crystal; symmetry; case; theory; electronic density of states near the Fermi level (within about 0.4 eV) [states/eV per atom]
GaInZn2P2O2; Pm, #6; 2:2 superlattice; PBEsol; 0.113
YAl2; Fd-3m; -; PBEsol+SOC; 0.539